Computed values

[DFT (r2SCAN)] O-site vacancy in a low-density amorphous InGaZnO₄ model (4.75 g/cm³), electron chemical potential at the CBM, ½O₂ as the reservoir (remark: a learned potential made the glass; not checked against measurements): sample-to-sample standard deviation of E_form at the most favourable site, charge state +2 = 0.13 eV